DFT results

indium gallium zinc oxide (#10), tungsten-for-indium substitution next to a zinc vacancy, Ga and Zn ordered in rows, charge +1, on the In site with 6 O at 2.17 to 2.23 Å, atom: O with 1 W at 1.82 Å and 2 In at 2.24 to 2.28 Å, 1.8 Å from the defect; HSE06 ΔSCF on r2SCAN geometries (remark: such values missed their lab check); core-level O 1s binding-energy shift (relative to the same site in the perfect crystal) 1.13 eV; core-level O 1s binding-energy shift (relative to the mean over O's sites in the perfect crystal) 0.90 eV